We ran DFT (LDA) on BaSrLaRuO<sub>6</sub> (space group R3, No. 146) (remark: not the ground state) and found that its magnetization M is 0.3 μB/atom.
We ran r2SCAN+D3(BJ) on NbW<sub>2</sub>S<sub>4</sub>Te<sub>2</sub> (space group Cm, No. 8) (P = 3 GPa) and found that its largest Te–ligand distance in the first coordination shell is 2.708 Å and its change in cell volume is -5.607 %.